Simulation summary

With r2SCAN+rVV10, we obtain for single Mn atom on freestanding 1T-SnS₂ monolayer with two S vacancies at nearest sites on opposite faces (adsorption minimum, periodically repeated 46-atom sheet) a highest filled level relative to the vacuum (on the atom's side) of -6.12 eV and a lowest empty level relative to the vacuum (on the atom's side) of -5.10 eV.
With HSE06-D3(BJ)//r2SCAN+rVV10, we obtain for the etch step (*N)2(*NH)Sn(NH2) + HF(g) + H2O(g) → (*N)2(*NH)SnF + H2O(g) + NH3(g) (HF replacing NH2, with H2O as the proton's relay; Sn in place of the reacting Si atom) on β-Si₃N₄(0001) (NH₂: 6.0 nm⁻², NH: 6.0 nm⁻²) (1.50 nm² slab model) (remark: not checked against measurements) a co-adsorption energy of both molecules before reaction (negative if bound) of -1.34 eV, a reaction energy (from the separated reactants to the separated products) of -0.56 eV, a reaction energy (from the separated reactants to the adsorbed products, before desorption) of -1.45 eV and a desorption energy of both gaseous products of 0.89 eV.
Calculations on an O atom (bonded to 4 In; 2.57 Å from the defect) at an O vacancy holding two H (charge 0; as two H on metals; the missing O was bonded to 2 In, 1 Ga and 1 Zn; nearest metals Ga at 2.2 Å, Zn at 2.2 Å, In at 2.2 Å, In at 2.3 Å and In at 3.6 Å) in a-In–Ga–Zn–O with cation ratio In:Ga:Zn = 10:1:1 with LAK on r2SCAN geometries (remark: such values missed their lab check; a learned potential made the glass) yield a quadrupole coupling C_Q of ¹⁷O of -3.04 MHz.
With r2SCAN-D4//ωB97X-D3(BJ), we obtain for the gas-phase dissociative ionization e⁻ + YCl2I → YClI⁺ + Cl + 2 e⁻ (remark: not checked against measurements) a thermochemical threshold energy at 0 K of 11.80 eV.